Q: What does WC give for a neutral N-on-Ge antisite (NGe) in ordered Ge1.5Si1.5N4 in P-6 (28-atom cell)?
A: The net magnetic moment of the simulation cell (spin only) is 1 μB and the highest spin moment of any atom is 0.377 μB.

Q: What does PBEsol give for the (10-10) surface of Hf2TaC3 in P-3m1 (8.3 Å film)?
A: The workfunction is 3.81 eV.

Task: estimate the PBE result for the (001) surface of NiCu2 in I4/mmm (15.8 Å film).
Answer: workfunction 4.64 eV

Q: What does r2SCAN give for a neutral Si-on-vanadium antisite (Si_V) in ScVSi2S2 in P4mm (24-atom cell)?
A: The DOS near EF (about ±0.4 eV) is 0.270 states/eV per atom.

In experiments on Bi2Te3 (R-3m), the ionisation energy is 5.3 eV (photoemission threshold).
Q: What does HSE06@PBE give for a two-dimensional crystal of dibismuth tritelluride (Bi2Te3) in R-3m (3 layers)?
A: The valence band maximum below the vacuum level is 5.02 eV.

In experiments on undoped AlP (zincblende, F-43m), the band gap is 2.45 eV (298 K, indirect).
Q: What does PBE0 give for As substituting for P in zinc-blende AlP in F-43m (1 in 27)?
A: The calculated max. energy gap near EF is 3.157 eV and the calculated HOMO-LUMO energy gap ΔEHL is 3.157 eV.

Q: What does PET-MAD-S 1.6 (machine-learned potential) give for the (11-20) surface of In2Ga2As3Sb in R3m (6.4 Å film)?
A: The surface energy σ is 0.60 J m⁻².

Task: estimate the PBEsol result for a (100)-oriented ordered Si2.5Ge1.5C surface in I-4m2 (3.6 Å film).
Answer: ⟨dNN⟩ 2.135 Å, slab thickness d between the centres of the outermost atoms 4.443 Å and shortest interatomic contact 1.806 Å

Q: What does LDA give for the (100) surface of Zr4PtZn in C2/m (10.7 Å film)?
A: The workfunction is 4.06 eV.

Task: estimate the rev-vdW-DF2 result for a two-dimensional crystal of Sb2Se2Te in R3m (2 layers).
Answer: calculated lowest direct bandgap 0.409 eV

Q: What does r2SCAN give for Pt substituting for Ni (PtNi) in B2 NiMn in Pm-3m (1 in 16)?
A: The DOS near EF (about ±0.4 eV) is 0.519 states/eV per atom, the spin polarisation near the Fermi level is -40.30 %, the net magnetic moment of the simulation cell (spin only) is 74.95 μB and the highest spin moment of any atom is 3.709 μB.

Task: estimate the PBE+D3(BJ) result for the (11-20) surface of CaFCl in P63/mmc (5.9 Å film).
Answer: valence band maximum below the vacuum level 6.66 eV